{"compound": "Mn₃AlC", "space_group": "Pm3̄m, No. 221", "method": "r2SCAN", "shear modulus [GPa]": 78, "Young's modulus [GPa]": 192}
{"compound": "Heusler Rh₂MnSn", "method": "r2SCAN", "shear modulus [GPa]": 69, "Young's modulus [GPa]": 185}
{"compound": "Ti₂Nb₃", "space_group": "I4/mmm, No. 139", "method": "PBE", "shear modulus [GPa]": 17, "Young's modulus [GPa]": 48}
{"compound": "ReCoGa₄", "space_group": "F222, No. 22", "method": "r2SCAN", "shear modulus [GPa]": 87.6, "Young's modulus [GPa]": 225}
{"compound": "Fe₂BTe₄O₁₂", "space_group": "I2₁2₁2₁, No. 24", "method": "r²SCAN+U", "shear modulus [GPa]": 16.1, "Young's modulus [GPa]": 40.5}
{"compound": "LiHo(CN₂)₂", "space_group": "Pbcn, No. 60", "method": "r²SCAN+rVV10", "shear modulus [GPa]": 13, "Young's modulus [GPa]": 37}
{"compound": "DyOsB2", "space_group": "Pnma", "method": "PBE", "shear modulus [GPa]": 128, "Young's modulus [GPa]": 320}
{"compound": "HfAuAl", "space_group": "P4₁22, No. 91", "system": "spin-paired calculation", "method": "r2SCAN", "shear modulus [GPa]": 80, "Young's modulus [GPa]": 204}
{"compound": "CdSO₃", "space_group": "P2₁/c, No. 14", "method": "r2SCAN", "shear modulus [GPa]": 18.6, "Young's modulus [GPa]": 49}
{"compound": "AgBaYTe₃", "space_group": "Cmcm, No. 63", "method": "r2SCAN", "shear modulus [GPa]": 18, "Young's modulus [GPa]": 47}
{"compound": "CaRh₂B₂", "space_group": "Fddd, No. 70", "method": "r2SCAN", "shear modulus [GPa]": 57, "Young's modulus [GPa]": 154}
{"compound": "Ba₂Bi₂O₂Se₃", "space_group": "C2/m, No. 12", "method": "r²SCAN+rVV10", "shear modulus [GPa]": 25, "Young's modulus [GPa]": 63}
{"compound": "GaAl(BO3)2", "space_group": "C2", "method": "r2SCAN", "shear modulus [GPa]": 134, "Young's modulus [GPa]": 334}
{"compound": "Heusler Co₂VGa", "method": "r2SCAN", "shear modulus [GPa]": 108, "Young's modulus [GPa]": 276}
{"compound": "RbLiCrO4", "space_group": "P31c", "method": "r²SCAN+rVV10", "shear modulus [GPa]": 14, "Young's modulus [GPa]": 37}
{"compound": "CaCO3", "space_group": "P212121", "measured": "CaCO3 (R-3c): Young's modulus = 88.3 GPa (polycrystal, pressed powder compact, 8 um particles, extrapolated to zero porosity, beam bending); CaCO3 (calcite, R-3c): shear modulus = 32 GPa", "method": "r2SCAN", "shear modulus [GPa]": 33, "Young's modulus [GPa]": 85}